| compound | space group | case | method | specific surface energy [J m⁻²] |
|---|---|---|---|---|
| Eu₂H₃Br | P3̄m1 | (112̄0) slab, 4.0 Å thick film | PBEsol+SOC | 0.59 |